When a cubic Au(100)/monoclinic Y₂SiO₅(10-1) stack is calculated with r²SCAN+rVV10, the shortest distance across the interface is 2.28 Å and the dipole-induced potential shift at the interface is 0.263 eV.

When CuPd(110)/TaC(001) (rock salt type) is calculated with r²SCAN+rVV10, the work of separation is 2.86 J m-2, the effective work of adhesion min(W_sep, 2γ_metal) is 2.86 J m-2, the equilibrium contact angle is 62.4 degrees and the interfacial distance is 2.22 Å.

When R-3m RbPrSe2(0001) on Cmcm DyCl3(010) is calculated with r²SCAN+rVV10, the work of separation is 0.196 J m-2, the shortest distance across the interface is 3.35 Å and the dipole-induced potential shift at the interface is -1.92 eV.

We ran r²SCAN+rVV10 on a rhombohedral Bi(01-12)/rhombohedral ZnPtF₆(01-12) stack (remark: this method failed a lab check: work of separation) and found that its work of separation is 0.529 J m-2.